Compound	Space group	System	Method	min. optical phonon freq. at Γ (imag. as negative) [cm-1]
ErAgIn	P-62m	-	MACE-MPA-0 (machine-learned potential)	47.59
CaH2Te2	P-3m1	-	rVV10	71.00
ordered CdS0.5Se0.25Te0.25	P3m1	-	PET-MAD-S 1.6 (machine-learned potential)	17.69
MnNiSn	P63/mmc	-	MACE-MPA-0 (machine-learned potential)	48.28
chalcopyrite CuTlTe2	-	-	SevenNet-0 (machine-learned potential)	37.44
Y3Tl	Pm-3m	-	LDA	90.71
Al4NP2As	Pmm2	-	PBEsol	88.19
L10 PdHg	-	[100]–[001] shear strain: +3%	MACE-MPA-0 (machine-learned potential)	107.2
Sr3SnTe4	Pmm2	-	PET-OMat-S (machine-learned potential)	30.20
GdCdAsO	P4/nmm	-	MACE-MPA-0 (machine-learned potential)	24.05
carbon diselenide	P42/mnm	-	optB88-vdW	30.74
HfPdNiAl	P-6m2	-	PET-OMat-S (machine-learned potential)	91.92
ordered Ti0.5Zr0.5S1.75Se0.25	P3m1	-	PET-OMat-S+D3(BJ) (machine-learned potential)	20.78
Y4Ag2ZnGa	R-3m	-	PBEsol	55.18
Nb4CrCN4	I4mm	-	SevenNet-l3i5 (machine-learned potential)	-170.5
Zr2MgN	Cmcm	-	MACE-MPA-0 (machine-learned potential)	52.54
La6LuGaO	F-43m	-	SevenNet-0 (machine-learned potential)	-45.07
Ca2Ge3O8	C2/m	-	SevenNet-l3i5 (machine-learned potential)	125.6
Pd2Pt13	P-1	-	EAM (force field)	72.17
Fe6CoRh	P-4m2	-	MACE-MPA-0 (machine-learned potential)	81.42
C16H30Si2	P-1	P = 0.5 GPa	rVV10	53.79
ordered Cd0.25Mg0.5Zn0.25S	P3m1	-	optPBE-vdW	38.42
VMn3Se6	R-3	-	SevenNet-0 (machine-learned potential)	30.68
Co3Pd2	P-3m1	-	EAM (force field)	34.95